| formula | symmetry | case | theory | computed E$_{g}$^dir [eV] |
|---|---|---|---|---|
| HgCd$_{2}$S$_{2}$Te(11$\bar{2}$0) surface | P3m1 | 8.6 Å film | HSEsol | 1.933 |